{"compound": "Pt(001)/P4mm-BaTiO3(001)/Pt(001) junction in short circuit", "system": "17 cation planes thick, ending in TiO2, fcc Pt strained to fit the film, abrupt single-domain model, with Sn in place of all the outermost cations at its top interface, polarized toward the top interface, reached by spontaneous reversal from the opposite polarity, planes counted from the interface that the polarization points away from", "method": "r²SCAN+rVV10", "remark": "not checked against measurements", "out-of-plane polar cation–anion displacement in cation layer 13 [Å]": 0.18, "out-of-plane polar cation–anion displacement in cation layer 14 [Å]": 0.18, "out-of-plane polar cation–anion displacement in cation layer 15 [Å]": 0.18, "out-of-plane polar cation–anion displacement in cation layer 16 [Å]": 0.16, "out-of-plane polar cation–anion displacement in cation layer 17 [Å]": 0.47}
{"compound": "Au(001)/P4mm-PbTiO3(001)/Au(001) junction in short circuit", "system": "TiO2-terminated bottom, PbO-terminated top, 16 cation monolayers, fcc Au electrodes strained to match the film, abrupt single-domain supercell, polarization pointing toward the top electrode, plane 1 at the interface the polarization points away from", "method": "r²SCAN+rVV10", "remark": "not checked against measurements; the electrode is strained by up to 5.7%", "out-of-plane polar cation–anion displacement in cation layer 13 [Å]": 0.28, "out-of-plane polar cation–anion displacement in cation layer 14 [Å]": 0.37, "out-of-plane polar cation–anion displacement in cation layer 15 [Å]": 0.28, "out-of-plane polar cation–anion displacement in cation layer 16 [Å]": 0.40}
{"compound": "a shorted capacitor of tetragonal (P4mm) PbZr0.5Ti0.5O3 (001) between LaO-ended LaNiO3(001) electrodes", "system": "17 cation planes thick, ending in (Zr,Ti)O2, ordered alloy, cubic perovskite LaNiO3 strained to fit the film, abrupt single-domain model, planes counted from the interface that the polarization points away from", "method": "r²SCAN+rVV10", "remark": "not checked against measurements; the electrode is strained by up to 5.1%", "out-of-plane polar cation–anion displacement in cation layer 13 [Å]": 0.29, "out-of-plane polar cation–anion displacement in cation layer 14 [Å]": 0.38, "out-of-plane polar cation–anion displacement in cation layer 15 [Å]": 0.28, "out-of-plane polar cation–anion displacement in cation layer 16 [Å]": 0.39, "out-of-plane polar cation–anion displacement in cation layer 17 [Å]": 0.25}